{"compound": "GaN(0001) surface with Cl at three-quarter coverage with respect to the top Ga layer", "system": "one impact of a neutral 15 eV Ar atom, incident along the normal, aimed at a point 0.1 Å from the highest atom, which is Cl, on a line that passes 0.13 Å from Cl 2.1 Å above the top and 0.40 Å from Ga at the top, slab at 0 K, at the moment of the greatest force on the projectile", "method": "r2SCAN+rVV10 on r2SCAN geometries", "remark": "not checked against measurements; one trajectory, not a mean", "potential energy (relative to the slab at rest and the projectile far away) [eV]": 8.33}
{"compound": "hydroxylated monoclinic HfO2(-111), with 2.3 terminal OH and 2.3 bridging OH per nm², after 4.6 exchanges per nm² of OH for F", "system": "one impact of a neutral 25 eV Ar atom, incident along the normal, aimed at a point 0.1 Å from the highest Hf atom, on a line that passes 1.88 Å from F 0.6 Å above the top and 0.10 Å from Hf 0.4 Å below the top, slab at 0 K, at the moment of the greatest force on the projectile", "method": "RPBE on r2SCAN geometries", "remark": "not checked against measurements; one trajectory, not a mean", "potential energy (relative to the slab at rest and the projectile far away) [eV]": 21.61}
{"compound": "WSe2 monolayer", "system": "one impact of a neutral 25 eV Ar atom, incident along the normal, on a line that passes 0.51 Å from Se at the top and 1.48 Å from W 1.7 Å below the top, slab at 0 K, at the moment of the greatest force on the projectile", "method": "DFT (r2SCAN)", "remark": "not checked against measurements; one trajectory, not a mean", "potential energy (relative to the slab at rest and the projectile far away) [eV]": 15.85}
{"compound": "clean Cu(111)", "system": "one impact of a neutral 35 eV Ar atom, incident along the normal, aimed at a point 0.1 Å from the middle of the widest gap between the top atoms, on a line that passes 1.36 Å from Cu at the top and 1.47 Å from Cu at the top, slab at 0 K, at the moment of the greatest force on the projectile", "method": "r2SCAN+rVV10 on r2SCAN geometries", "remark": "not checked against measurements; one trajectory, not a mean", "potential energy (relative to the slab at rest and the projectile far away) [eV]": 16.40}
{"compound": "β-Si3N4(0001) with 6.0 OH and 6.0 NH per nm²", "system": "one impact of a neutral 50 eV Ar atom, incident along the normal, on a line that passes 1.51 Å from H 1.1 Å above the top and 0.44 Å from H 0.5 Å above the top, slab at 0 K, at the moment of the greatest force on the projectile", "method": "r2SCAN+rVV10 on r2SCAN geometries", "remark": "not checked against measurements; one trajectory, not a mean", "potential energy (relative to the slab at rest and the projectile far away) [eV]": 15.32}
{"compound": "WS2 monolayer", "system": "one impact of a neutral 15 eV Ar atom, incident along the normal, aimed at a point 0.1 Å from the highest W atom, on a line that passes 1.77 Å from S at the top and 1.80 Å from S at the top, slab at 0 K, at the moment of the greatest force on the projectile", "method": "RPBE on r2SCAN geometries", "remark": "not checked against measurements; one trajectory, not a mean", "potential energy (relative to the slab at rest and the projectile far away) [eV]": 9.71}